rSCAN run on Ir2PtNiSi4 [Pm] finished: density of states N(E) averaged over approximately E_F ± 0.2 eV = 0.224 states/eV per atom